Computed values

* TiAuAl in P-6m2, (11-20) surface, 4.3 Å film: MS-B86bl (remark: doubtful) average DOS within approximately ±0.2 eV of the Fermi level 1.273 states/eV per atom
* (100)-oriented Au3In5Sn surface in Imm2, orthorhombic, 9.2 Å slab: r²SCAN+SOC (remark: doubtful) average DOS within approximately ±0.2 eV of the Fermi level 0.405 states/eV per atom